{"formula": "FeCo2In2Ga2", "sg": "Fmmm, No. 69", "xc": "DFT (LDA)", "largest spin moment on one atom [μB]": 0.000}
{"formula": "NaTbO2", "sg": "I4_1/amd, No. 141", "case": "biaxial ε∥ = -1%, (001) plane", "xc": "LDA (VWN)", "largest spin moment on one atom [μB]": 5.887}
{"formula": "RbNiAsF6", "sg": "P3, No. 143", "case": "lattice fixed to that of RbNiSbF6", "xc": "DFT-r2SCAN", "largest spin moment on one atom [μB]": 1.724}
{"formula": "MnNi2O6", "sg": "P-31m, No. 162", "xc": "B3LYP", "largest spin moment on one atom [μB]": 2.692}
{"formula": "CuSiSO2", "sg": "Pmc21", "case": "at 2 GPa", "xc": "r2SCAN+rVV10", "remark": "doubtful: the k-mesh, or the interpolation on it, may be too coarse", "largest spin moment on one atom [μB]": 0.257}
{"formula": "Mg2Mn5STe6", "sg": "R3m", "xc": "DFT-HSE06", "remark": "not the ground state", "largest spin moment on one atom [μB]": 4.691}
{"formula": "Fr2Mn2BrCl5", "sg": "Amm2, No. 38", "case": "uniaxial strain ∥ [100]: +0.8%", "xc": "RS-DDH", "remark": "not the ground state", "largest spin moment on one atom [μB]": 4.581}
{"formula": "VZn3", "sg": "Fm-3m", "xc": "DFT-HSE06", "remark": "doubtful: differences from other cells or methods may come from unequal k-meshes, smearings or other settings", "largest spin moment on one atom [μB]": 2.464}